First-principles data

compound, case, method, remark, result
"Si(100)-(2×1), with one Br on each dimer atom", "etch step (*Si)2(*SiBr)SiBr + H2O(g) → (*Si)2SiBr(OH) + *SiHBr (H2O breaking the Si-Si dimer bond), 1.18 nm² cell", transition-state theory on rev-vdW-DF2//r2SCAN+rVV10, r2SCAN+rVV10 missed its lab check on barriers, "log10 of the rate constant of crossing the barrier in s⁻¹ (from the adsorbed state, 25 °C) -15.9; log10 of the rate constant of crossing the barrier in s⁻¹ (from the adsorbed state, 250 °C) -4.1"
α-cristobalite SiO2(101) with 4.9 single silanols per nm², "reaction O-Co(iPr-amd)* + H2O → O-Co(OH)* + HiPr-amd (co-reactant's ligand exchange; following O-H* + Co(iPr-amd)2 → O-Co(iPr-amd)* + HiPr-amd; the grafted Co is bonded to one O and one OH of the surface; iPr-amd = N,N'-diisopropylacetamidinato), 1.63 nm² cell", transition-state theory on RPBE//r2SCAN+rVV10, r2SCAN+rVV10 missed its lab check on barriers; a lower path may exist; the products lie above the transition state; the reference surface isn't in its lowest form; the reference surface relaxed to a lower form, "log10 of the rate constant of crossing the barrier in s⁻¹ (from the adsorbed state, 100 °C) 11.8; log10 of the rate constant of crossing the barrier in s⁻¹ (from the adsorbed state, 200 °C) 12.0; log10 of the rate constant of crossing the barrier in s⁻¹ (from the adsorbed state, 300 °C) 12.1"
"Cl-Ge(100) surface (2×1, 1 Cl on each dimer atom)", "etch step (*Ge)2(*GeCl)GeCl + H2O(g) → (*Ge)2GeCl(OH) + *GeHCl (H2O breaking the Ge-Ge dimer bond), 1.28 nm² surface cell", transition-state theory on rev-vdW-DF2//r2SCAN+rVV10, r2SCAN+rVV10 missed its lab check on barriers, "log10 of the rate constant of crossing the barrier in s⁻¹ (from the adsorbed state, 25 °C) -9.0; log10 of the rate constant of crossing the barrier in s⁻¹ (from the adsorbed state, 250 °C) 0.0; log10 of the rate constant of crossing the barrier in s⁻¹ (from the adsorbed state, 600 °C) 4.7"
bare β-Si3N4(0001), "reaction SiH3* → SiH2* + H* (further dissociation; following SiH3(NiPr2) → SiH3* + NiPr2*; the grafted Si is bonded to one N of the surface), 1.50 nm² supercell", transition-state theory on r2SCAN+rVV10, not checked against measurements, log10 of the rate constant of crossing the barrier in s⁻¹ (100 °C) 4.8; log10 of the rate constant of crossing the barrier in s⁻¹ (200 °C) 6.3; log10 of the rate constant of crossing the barrier in s⁻¹ (300 °C) 7.3; log10 of the rate constant of crossing the barrier in s⁻¹ (400 °C) 8.0